At the r2SCAN meta-GGA level, BaPt3Ag2 (space group P6/mmm) shows a stiffness matrix element C11 of 190 GPa, a stiffness matrix element C12 of 86.9 GPa, a stiffness matrix element C13 of 82.1 GPa, a stiffness matrix element C33 of 235 GPa and a stiffness matrix element C44 of 44.9 GPa.

At the r²SCAN+rVV10 level, C2H4CuN8O2 (space group P-1) shows a stiffness matrix element C44 of 26.2 GPa, a stiffness matrix element C55 of 22.9 GPa, a stiffness matrix element C66 of 9.7 GPa, a stiffness matrix element C14 of 1.2 GPa, a stiffness matrix element C15 of 19.0 GPa and a stiffness matrix element C16 of 6.0 GPa.

According to r2SCAN meta-GGA, SmCoSi (space group P4/nmm) has a stiffness matrix element C11 of 176 GPa, a stiffness matrix element C12 of 25.1 GPa, a stiffness matrix element C13 of 61.4 GPa, a stiffness matrix element C33 of 90.7 GPa, a stiffness matrix element C44 of 40.1 GPa and a stiffness matrix element C66 of 92.7 GPa.

At the r2SCAN meta-GGA level, Rh6Ga5 (space group Immm) shows a stiffness matrix element C44 of 91.8 GPa, a stiffness matrix element C55 of 82.0 GPa and a stiffness matrix element C66 of 88.9 GPa.